Computed values

BN (No. 187), isolated sheet, 4 layers thick by revPBE (remark: doubtful) → ionization energy 5.76 eV
Ta₂NbN₃ (No. 174), neutral v_Nb center, 36 atoms/cell by DFT-PBE → density of states within about 0.4 eV of the Fermi level 0.196 states/eV per atom
Ta₃ZrNb₂N₃ (No. 8) by DFT (r2SCAN) → volume 13.7 Å³/atom
Be₃ZnO₄ (No. 38), (110) slab, 6.4 Å thick film by DFT-PBEsol → mean distance to the nearest neighbour 1.605 Å, distance between the film's outermost nuclei 5.670 Å, shortest distance between two atoms 1.512 Å